When Y2Hf2GeSi [P4mm] is calculated with PBEsol (remark: doubtful), the ħω_p,ab is 3.357 eV.